First-principles data

LDA run on Bi2Sb4S2Te7 (P3m1), neutral S vacancy (3-fold site), 45-atom cell, from the pure elements (remark: doubtful: it includes the strain energy of another functional's geometry) finished: defect formation enthalpy ΔHf = 1.84 eV
LDA run on Ca2AuCu3Ge4 (calcium gold copper germanide) (P-4m2, #115), Au_{Ge} (q = 0) (site 1 of 3), 30-atom supercell, referenced to the pure elements (remark: doubtful: it includes the strain energy of another functional's geometry) finished: defect formation enthalpy ΔHf = 0.07 eV
r2SCAN+SOC run on Zr4InSiC2 (P-6m2, #187), C_{i} (q = 0), 32-atom supercell, referenced to the pure elements finished: defect formation enthalpy ΔHf = 0.45 eV
r²SCAN run on LaAg6Al6 (C2/m), neutral B interstitial, 26-atom cell, from the pure elements finished: defect formation enthalpy ΔHf = 1.65 eV
r²SCAN run on Ga2STe2 (Imm2), neutral S interstitial, 35-atom cell, from the pure elements finished: defect formation enthalpy ΔHf = 1.06 eV
HSE06 run on HfCo2NiSi5 (hafnium cobalt nickel silicide) (P3m1, #156), N_{i} (q = 0), 36-atom supercell, referenced to the pure elements (remark: doubtful: it includes the strain energy of another functional's geometry) finished: defect formation enthalpy ΔHf = -1.14 eV
MACE-MPA-0 (machine-learned potential) run on Ti2FeRh2CuAl2 (P-4m2, #115), Ti_{Fe} (q = 0), 32-atom supercell, referenced to the pure elements finished: defect formation enthalpy ΔHf = 0.78 eV
vdW-DF-cx run on Ag-Sn-Bi compound AgSnBi (R-3m, #166), Ag_{Sn} (q = 0), 24-atom supercell, referenced to the pure elements (remark: doubtful: it includes the strain energy of another functional's geometry) finished: defect formation enthalpy ΔHf = 0.63 eV
HSE06 run on Cd3Zn4O7 (cadmium zinc oxide) (Cm, #8), V_{O} (q = 0) (site 4 of 7), 28-atom supercell, referenced to the pure elements finished: defect formation enthalpy ΔHf = 2.93 eV
r²SCAN run on Ge5Si2C (Cmm2), neutral C vacancy, 32-atom cell, from the pure elements (remark: doubtful: a label or description may not fit the structure that was computed) finished: defect formation enthalpy ΔHf = -0.33 eV
PET-MAD-S 1.6 (machine-learned potential) run on Mo-Ag compound Mo5Ag2 (I4/mmm, #139), Mo_{Ag} (q = 0), 35-atom cell, Ag-rich growth conditions finished: defect formation enthalpy ΔHf = -0.68 eV
MACE-MPA-0 (machine-learned potential) run on Pt2Ni2GeSi (P4mm, #99), V_{Si} (q = 0), 24-atom supercell, referenced to the pure elements finished: defect formation enthalpy ΔHf = 2.46 eV
PBEsol run on In7Al (Fm-3m), neutral In vacancy (next to 12 In), 32-atom cell, Al-rich (remark: doubtful) finished: defect formation enthalpy ΔHf = 0.09 eV
LDA run on Hf4SiN3 (P6_3/mmc, #194), C_{i} (q = 0), 48-atom supercell, referenced to the pure elements (remark: doubtful: it includes the strain energy of another functional's geometry) finished: defect formation enthalpy ΔHf = -0.05 eV
PBEsol run on CaBe2Ge2-type CeNi2As2, V_{Ni} (q = 0) (5-fold site), 30-atom supercell, referenced to the pure elements finished: defect formation enthalpy ΔHf = 0.89 eV
AM05 run on ScIn6GaN8 (C2/m), neutral Ga-on-In antisite (site 2 of 3), 32-atom cell, from the pure elements (remark: doubtful: it includes the strain energy of another functional's geometry) finished: defect formation enthalpy ΔHf = -0.35 eV
LDA run on AgCo2GaF8 (silver cobalt gallium fluoride) (Cmmm, #65), H_{i} (q = 0), 24-atom supercell, referenced to the pure elements (remark: not the ground state; doubtful: it includes the strain energy of another functional's geometry) finished: defect formation enthalpy ΔHf = -0.41 eV
MACE-MPA-0 (machine-learned potential) run on Co2WSi3 (cobalt tungsten silicide) (P-4m2, #115), V_{Co} (q = 0), 24-atom supercell, referenced to the pure elements finished: defect formation enthalpy ΔHf = 2.26 eV
PBEsol run on Zr4AlGe7 (C2), neutral Al-on-Ge antisite (site 5 of 5), 48-atom cell, from the pure elements (remark: doubtful: it relaxed to a cell whose proportions differ from the given one's by over 8%) finished: defect formation enthalpy ΔHf = 0.34 eV
r²SCAN run on HfTa7C8 (P2/m), neutral Hf-on-Ta antisite (site 2 of 5), 32-atom cell, from the pure elements finished: defect formation enthalpy ΔHf = -0.97 eV
AM05 run on In2AsSb (P1, #1), V_{Sb} (q = 0) (site 2 of 2), 32-atom supercell, referenced to the pure elements (remark: doubtful: it includes the strain energy of another functional's geometry) finished: defect formation enthalpy ΔHf = 2.24 eV
HSE06 run on Ti-Pt-In compound Ti2Pt9In (P4/mmm, #123), V_{Pt} (q = 0) (site 4 of 4), 24-atom supercell, referenced to the pure elements (remark: doubtful: it includes the strain energy of another functional's geometry) finished: defect formation enthalpy ΔHf = 1.82 eV
r²SCAN run on Rh-Pt-Zn compound RhPt5Zn6 (P2/m, #10), V_{Zn} (q = 0) (next to 7 Pt, 1 Rh and 4 Zn), 24-atom supercell, referenced to the pure elements finished: defect formation enthalpy ΔHf = 2.10 eV
SevenNet-0 (machine-learned potential) run on Zr-Fe-Ga compound ZrFe5Ga7 (C2, #5), V_{Ga} (q = 0) (next to 6 Fe, 7 Ga and 1 Zr), 26-atom supercell, referenced to the pure elements finished: defect formation enthalpy ΔHf = 1.66 eV
HSE06 run on Ba4SrTe5 (barium strontium telluride) (R-3m, #166), F_{i} (q = 0), 30-atom supercell, referenced to the pure elements (remark: doubtful: it includes the strain energy of another functional's geometry) finished: defect formation enthalpy ΔHf = -2.39 eV
HSE06 run on Ti4SiN2 (Cmcm, #63), N_{i} (q = 0), 42-atom supercell, referenced to the pure elements (remark: doubtful: it includes the strain energy of another functional's geometry) finished: defect formation enthalpy ΔHf = -0.49 eV
HSE06 run on Hf2Pt9Sb (P4/mmm), neutral Pt vacancy (site 1 of 4), 24-atom cell, from the pure elements (remark: doubtful: it includes the strain energy of another functional's geometry) finished: defect formation enthalpy ΔHf = 0.90 eV
SevenNet-l3i5 (machine-learned potential) run on Sr-Zr-Pd compound SrZrPd2 (P4/mmm, #123), V_{Pd} (q = 0), 32-atom supercell, referenced to the pure elements finished: defect formation enthalpy ΔHf = 1.76 eV
SOGGA run on In3SbSe2 (I4/mmm), neutral Sb-on-In antisite (next to 1 Sb and 5 Se), 30-atom cell, from the pure elements (remark: doubtful: it includes the strain energy of another functional's geometry) finished: defect formation enthalpy ΔHf = 0.69 eV
HSE06 run on La4InCl5 (lanthanum indium chloride) (P-1, #2), Cl_{i} (q = 0), 30-atom supercell, referenced to the pure elements (remark: doubtful: it includes the strain energy of another functional's geometry) finished: defect formation enthalpy ΔHf = -3.25 eV
LDA run on CaAu2GaGe (P4/nmm), neutral Au-on-Ge antisite, 30-atom cell, from the pure elements (remark: doubtful: it includes the strain energy of another functional's geometry) finished: defect formation enthalpy ΔHf = 0.73 eV
MACE-MPA-0 (machine-learned potential) run on Mg-Ru-Rh-Sn compound Mg3RuRh2Sn3 (P-62m, #189), V_{Mg} (q = 0), 27-atom supercell, referenced to the pure elements finished: defect formation enthalpy ΔHf = 1.73 eV